Calculated properties

According to DFT (r2SCAN), a tin atom occupying an aluminum lattice site (Sn_Al) in LuAlB2O6 in R-3 (sublattice concentration 1/4) has an energy of substitution of 6.60 eV.
At the PET-OMat-S (machine-learned potential) level, Bi substituting for Ti in B2 TiCo in Pm-3m (1 in 16) shows an energy of substitution of 1.63 eV.
At the r2SCAN+rVV10 level, a hafnium atom occupying a tungsten lattice site (Hf_W) in WCoPt2 in I4/mmm (sublattice concentration 1/9) shows an energy of substitution of -3.06 eV.
According to DFT (r2SCAN), Au substituting for Sn in 2H-SnS2 in P-3m1 (1 in 9) (remark: doubtful: it includes the strain energy of another functional's geometry) has an energy of substitution of 2.30 eV.